PBEsol gives Au₂InAlTe₄ (space group I4̄2m) a volume of 31 Å³/atom.
r2SCAN predicts that SrInAlS₄ (space group P4/nbm) has a volume of 26 Å³/atom.